Simulation summary

HSE06 run on rutile SnO2 (P42/mnm), N on O's site next to Sb on Sn's site, charge +1, spin 1/2, about Cs symmetry, nucleus: Sn with 5 O at 2.02 to 2.07 Å and 1 N at 2.14 Å, 2.14 Å from the atom with the most spin (remark: the isotropic part lacks core polarization) finished: isotropic component of the tin-119 hyperfine tensor = 238 MHz, axial component b of the tin-119 hyperfine tensor (A∥ = A_iso + 2b) = 8.33 MHz